Calculated properties

SnTiS4 (#8), two-dimensional structure, 1-layer-thick film
functional: PBE+D3(BJ)
cleaving energy: 0.38 J m-2

Cd5Se4Te (#8), neutral vacant Se site (Va_Se) (site 1 of 4), 30-atom simulation cell
functional: DFT (PBE)
mean radial shift ⟨Δr⟩ of the defect's first neighbours (negative if inward): -0.270 angstrom
max. displacement of host atoms: 0.702 angstrom

Ag2Pd(100) surface (#12), d_slab = 16.9 Å
functional: DFT (PBEsol)
mean NN distance: 2.764 angstrom
slab thickness d between the centres of the outermost atoms: 15.49 angstrom
min. internuclear distance: 2.713 angstrom

InAgAu3(11-20) surface (#156), d_slab = 9.2 Å
functional: DFT (PBEsol)
density of electronic states g(E) within roughly 0.2 eV on either side of the Fermi level: 0.361 states/eV per atom

anatase-type zirconium oxide(001) surface, d_slab = 13.5 Å
functional: DFT (LDA)
E_vac − E_VBM: 6.26 eV

TaAs (tantalum monoarsenide) (#109), (110) slab, d_slab = 3.6 Å
functional: DFT (PBEsol)
surface energy σ: 2.01 J m-2

Al4GaP3As2 (#8), neutral vacant Al site (Va_Al) (next to 2 As and 2 P), 30-atom simulation cell
functional: DFT (PBE)
mean radial shift ⟨Δr⟩ of the defect's first neighbours (negative if inward): -0.130 angstrom
max. displacement of host atoms: 0.154 angstrom

GeSi3C3Sn (#156)
functional: GFN1-xTB (tight binding)
density of electronic states g(E) within roughly 0.4 eV on either side of the Fermi level: 0.126 states/eV per atom

GeSiO4(110) surface (#109), d_slab = 6.5 Å
functional: HSE06@PBE
E_vac − E_VBM: 9.86 eV

CoTiO3 (R-3), Nb substituting for Ti, 1 in 8
functional: DFT (PBE)
calculated widest gap in the density of states around E_F: 0.317 eV
calculated highest occupied to lowest unoccupied eigenvalue gap: 0.072 eV
measured: undoped CoTiO3 (R-3): band gap 2.25 eV

hcp elemental cadmium, Ag on a lattice site (Ag_Cd), on 1 of 36 sublattice sites
functional: PET-MAD-S 1.6 (machine-learned potential)
substitution energy: -0.08 eV

Al5Ni2 (#194), neutral vacant Al site (Va_Al) (next to 6 Al and 6 Ni), Ni-rich limit, 28-atom supercell
functional: DFT (LDA)
remark: doubtful: it includes the strain energy of another functional's geometry
energy of formation: 0.55 eV

CoPdNi, (11-20) film, about 8 Å thick, with Pt for the outermost Pd
functional: DFT (r2SCAN)
calculated band gap: 0.00 eV

ZrCaSi2 (#38)
functional: DFT (r2SCAN)
remark: doubtful: it includes the strain energy of another functional's geometry
E_form: -0.61 eV/atom

HfZrO4 (I-4m2), Sc substituting for Hf, 1 in 5
functional: DFT (r2SCAN)
cell spin magnetic moment: 1 μB
maximum local spin moment: 0.110 μB

Si5CGe4(100) surface (#44), d_slab = 3.7 Å
functional: DFT (PBEsol)
E_vac − E_VBM: 5.06 eV